orthorhombic TiP2S6(110) on top of cubic SrPo(100) was studied in r2SCAN+rVV10, where its ideal work of separation (W_sep) equals 0.26 J m⁻², its shortest interfacial contact distance equals 3.18 Å and its interface dipole Δ equals 0.84 eV.

Within r2SCAN+rVV10, P63/mmc Nb4AlC3(0001) on Cmce BaSiN2(010) (remark: this method failed a lab check: work of separation) is found to have an ideal work of separation (W_sep) of 0.65 J m⁻².

rhombohedral Y2C(0001) on top of rhombohedral InSe(0001) was studied in r2SCAN+rVV10 (remark: this method failed a lab check: work of separation), where its ideal work of separation (W_sep) equals 1.79 J m⁻².

cubic Cu3Au(110) on top of orthorhombic CaSc2O4(001) was studied in r2SCAN+rVV10 (remark: this method failed a lab check: work of separation), where its ideal work of separation (W_sep) equals 1.32 J m⁻².